Simulation summary

Within CCSD(T)//ωB97X-D3(BJ), the gas-phase dissociative ionization e⁻ + BiBr3 → BiBr2 + Br⁺ + 2 e⁻ (remark: not checked against measurements) is found to have a thermochemical reaction threshold ΔE(0 K) of 14.15 eV.
Within transition-state theory on rev-vdW-DF2//r²SCAN+rVV10, the reaction RuO4 → RuO3* + O* at a full inhibitor layer of butyl(dimethylamino)dimethylsilane (bound by SiMe2(nBu)(NMe2) → SiC8H20N* + ½ H2; 1.9 per nm²) on bare Ru(0001) (1.57 nm² cell, gas at 10 Pa) (remark: not checked against measurements; an unconfirmed saddle; the inhibitors move aside, over an unknown barrier; with estimated vibrations) is found to have a log10(r_net / s⁻¹) per site at 150 °C, competing reactions neglected of 4.3, a log10(r_net / s⁻¹) per site at 250 °C, competing reactions neglected of 4.3 and a log10(r_net / s⁻¹) per site at 350 °C, competing reactions neglected of 4.2.
An O atom (bonded to 4 In; 3.60 Å from the defect) at an O vacancy (charge 0; the missing O was bonded to 4 In; nearest metals In at 2.2 Å, In at 2.2 Å, In at 2.4 Å, In at 2.4 Å and In at 3.1 Å) in a-In–Ga–Zn–O with cation ratio In:Ga:Zn = 4:2:3 was studied in HSE06 on r²SCAN geometries (remark: such values missed their lab check; a learned potential made the glass), where its ¹⁷O C_Q equals 3.29 MHz.
Within HSE06 (relaxed in HSE06), chlorine substituting for oxygen in amorphous indium gallium zinc oxide (In:Ga:Zn = 2:3:1) (oxygen position formerly bound to two gallium atoms at 1.88 and 2.02 Å, zinc at 2.12 Å and indium at 2.22 Å) (remark: a learned potential made the glass; not checked against measurements; one site in one model) is found to have a transition level (+/-) below E_c of -0.54 eV.
the cleavage of the Si–N bond of Si(OH)₂-NH in cyclic Si(OH)₂NH(SiH₂NH)₃, a cluster model for silicon nitride, by aqueous OH⁻ (microsolvated by 3 extra waters, 1 mol/L etchant, associative route) was studied in PBE0-D3(BJ)/SMD//B3LYP-D4 (remark: this method missed its lab check; ωB97M-V's Si-N barriers are far below those from measured etch rates), where its activation free energy at 25 °C (largest rise from the reactants or any earlier minimum) equals 72.8 kJ mol⁻¹ and its log10(k_Eyring/s⁻¹) per bond at 25 °C with 1 mol/L etchant equals 0.0.
c-C(CH₂CH₃)(SiI₂)CHCHCHCH on NiSi(111) with mixed Ni/Si termination was studied in r²SCAN+rVV10//rev-vdW-DF2 (remark: the same calculation in rev-vdW-DF2 missed its lab check), where its formation energy ΔE_f with respect to gaseous CH₄, SiH₄, HI and H₂ equals 3.59 eV.
Within PBE0-D3(BJ)//ωB97X-D3(BJ), the gas-phase dissociative electron attachment e⁻ + Ru(EtCp)Et(CO)2 → Ru(EtCp)(CO)2 + C2H5⁻ (remark: not checked against measurements) is found to have a thermochemical reaction threshold ΔE(0 K) of 2.50 eV.
Within HSE06-D3(BJ)//r²SCAN+rVV10, the etch step (*N)3Si(NH2) + HF(g) + NH3(g) → (*N)2SiF(NH2) + *NH + NH3(g) (HF breaking the Si-N back bond, with NH3 as the proton's relay) on amorphous Si₃N₄ functionalized with NH₂ (4.3/nm²) and NH (4.3/nm²) (reaction site: Si, initial bonds to N: 1.72, 1.75, 1.77 and 1.77 Å, bond broken: 1.77 Å, cell area: 1.16 nm²) (remark: one patch of a glass that a learned potential made; one site of one small amorphous model; the surface is metastable, as it has a lower form) is found to have a calculated initial thin-slab band gap including surface states of 4.34 eV, an energy of the highest occupied state of the initial slab, referenced to vacuum of -5.17 eV and an energy of the lowest unoccupied state of the initial slab, referenced to vacuum of -0.83 eV.
the reaction HCOOH* → COOH* + H* on Mo(110) precovered with 2.7 CH2CHCH2 per nm² (1.12 nm² cell) was studied in optB88-vdW//rev-vdW-DF2 (remark: not checked against measurements), where its ΔE of reaction with adsorbates at infinite separation equals -0.66 eV.
An O atom (in C9H17HfN2O3; bonded to H and O; donating an H bond to O) of the adsorbed product of the step O-Hf(C5H5)(NMe2)2* + O3 → O-Hf(C5H5)(NMe2)(NMeCH2-OOOH)* (earlier: HfCp(NMe2)3 binds at O-H and loses NMe2 as HNMe2) on hydroxylated α-cristobalite SiO₂(101) (single silanols, 4.9 OH/nm²) (adsorbed at an areal density of 0.61/nm²) was studied in r²SCAN on r²SCAN+rVV10 geometries (remark: the product may have lower forms), where its atoms-in-molecules (AIM) charge on O in the ground state equals -0.64 e.
the reaction MoBr* + H* → Mo* + HBr* on Mo/N-terminated β-Mo2N(001) was studied in RPBE//rev-vdW-DF2 (remark: this method puts whole depositions too far uphill), where its ΔE of reaction with adsorbates at infinite separation equals 2.54 eV.
Within HSE06 on r²SCAN geometries, 1/2[11̄0](111) slip in C in #227 (shuffle plane, 2% in-plane biaxial compression) (remark: not checked against measurements) is found to have an unstable stacking energy, atoms relaxed only perpendicular to the fault plane of 10374 mJ/m².
Within dielectric-dependent r²SCAN hybrid on r²SCAN geometries, the extrinsic Frank partial in AlSb in #216 ((111) stacking fault bounded by 1/3⟨111⟩ partials running along ⟨110⟩, minimum-energy core found, arrayed dipoles with a core-to-core spacing of 23 Å) (remark: the same calculation in HSE06 missed its lab check) is found to have a highest occupied level relative to the bulk VBM, over both cores (bulk band gap 1.92 eV) of 0.22 eV and a lowest empty electronic level of the two cores, referenced to the bulk E_v (E_g,bulk = 1.92 eV) of 0.81 eV.
a C dangling bond back-bonded to three Si atoms near the Al₂O₃/4H-SiC(0001) interface (1.1 Å deep in 4H-SiC, interface 2, C-face (0001̄) 4H-SiC/Al₂O₃) was studied in HSE06 (remark: one site in one model; shallow levels aren't counted), where its equilibrium defect charge at E_F − E_V = 0, referenced to the 4H-SiC valence band equals 0.00 e and its q(E_F = E_C), 4H-SiC equals -1 e.
Within GGA-PBEsol, tetragonal (P42/nmc) ZrO2 with Ce on 12.5% of the cation sites (clamped to the polar phase's (001) plane at -2% biaxial strain, in its own lowest orientation, one quasi-random Zr28Ce4O64 cell) (remark: the same calculation in r2SCAN+rVV10 missed its lab check) is found to have a mean static relative permittivity at constant strain of 44.5, an out-of-plane static dielectric constant at fixed strain, with the fourfold axis along the film normal of 22.6, a lowest principal static dielectric constant at constant strain of 22.6, a middle principal static relative permittivity at fixed strain of 50.4 and an ε_max^S (static, largest principal value) of 60.4.
4H-SiC (P63mc) with Ga on 2.78% of the Si sites (1.3×10²¹ cm⁻³) (periodic array of neutral dopants, site beside 4 C (hexagonal), at the undoped r2SCAN lattice, site symmetry 3m, no spin-orbit coupling) was studied in HSE06 on r²SCAN geometries (remark: not checked against measurements; another form is close in energy, and other methods may prefer it), where its band-unfolding weight on the Fermi surface equals 68 %, its projection of the band onto Ga atoms at the Fermi surface equals 7.3 % and its projected weight of the undoped band on the atom to be replaced, at the Fermi surface equals 0.7 %.
Within a collision-limit estimate on CCSD(T)//PBE0-D3(BJ), the gas-phase reaction MoOF3 → MoOF2 + F (remark: not checked against measurements) is found to have a log10 of an upper bound on the high-pressure rate constant in s⁻¹ at 200 °C of -32.0, a log10 of an upper bound on the high-pressure rate constant in s⁻¹ at 300 °C of -23.5 and a log10 of an upper bound on the high-pressure rate constant in s⁻¹ at 400 °C of -17.5.
Within r²SCAN, V_O near the interfaces of SiO₂ on the two polar faces of 4H-SiC (3.1 Å into the amorphous SiO2 from interface 1, the Si face, (0001), of 4H-SiC against SiO2, at a site bonded to 2 Si, Fermi level at the VBM of 4H-SiC, against O2 molecules) (remark: one site in one model; not checked against measurements) is found to have an E^f (q = +2) of 5.62 eV, an E^f (q = +1) of 6.25 eV and an E^f (q = 0) of 5.94 eV.
Within rev-vdW-DF2 on r²SCAN+rVV10 geometries, the reaction Si-CH3 + HF → Si-F + CH4 of one molecule with one Si-CH3 bond in porous OSG (SiCOH) with CH3/Si = 2/3 (Si₂₇C₁₈O₄₅H₅₄ cell) (at one 1.84 Å bond picked for a low transition state, with the attacked Si bonded to O at 1.62, O at 1.62, O at 1.63 and C at 1.84 Å, and the leaving C to H at 1.09, H at 1.10, H at 1.10 and Si at 1.84 Å at angles of 110°, 111° and 111° to the bond) (remark: not checked against measurements; the glass is a bond-switching model) is found to have a reactant complex energy with respect to the isolated molecule and the empty glass of -0.40 eV.
Within ωB97M-V//ωB97X-D3(BJ), gaseous SbH(vinyl) (name: hydrido(vinyl)antimony) (remark: not checked against measurements) is found to have an EA_adiab of 1.29 eV.
One H2 molecule in organosilicate glass (SiCOH) with CH3/Si = 1 (Si₂₂C₂₂O₃₃H₆₆ model) (one amorphous cell, at the diffusion path's bottleneck, nearest atom 2.13 Å from its center in the gas-free matrix, minimum penetrant–matrix distance H–H 2.26 Å) was studied in r²SCAN+rVV10 (remark: not checked against measurements; the glass is a bond-switching model), where its percolation barrier for permeation through the glass, measured from the free gas equals 0.14 eV, its activation energy for diffusion, from the most stable site to the top of the easiest path through the glass equals 0.24 eV and its ZPE correction to the activation energy of permeation equals 0.07 eV.
Al(CH₃)F₂ adsorbed on the (110) facet of Al₃Ti with Al as the terminating layer was studied in detailed balance with unit sticking on optB88-vdW//rev-vdW-DF2 (remark: the same calculation in rev-vdW-DF2 missed its lab check on binding energies), where its log10 of the desorption rate constant in s⁻¹ at 200 °C equals -2.0, its log10 of the desorption rate constant in s⁻¹ at 300 °C equals 1.3 and its log10 of the desorption rate constant in s⁻¹ at 400 °C equals 3.6.
Substitutional Sb on the In site at the (111) intrinsic stacking fault in InAs in #216 (charge state 0) was studied in r²SCAN (VASP), where its relaxation volume Ω_rel in the bulk-like region distant from the fault equals 13.3 Å^3.
Within r²SCAN-D4/SMD//B3LYP-D4, the aqueous cleavage of the Si-N bond of SiF3-NHSiH3 (a cluster model of silicon nitride) by water (helped by ethylenediamine) (3 further explicit waters, etchant at 1 mol/L, an alternative to the lowest path found, associative path) (remark: this method missed its lab check; rough, as a constrained structure stands in for a saddle; ωB97M-V's Si-N barriers are far below those from measured etch rates) is found to have an activation free energy at 25 °C (largest rise from the reactants or any earlier minimum) of 49.5 kJ mol⁻¹.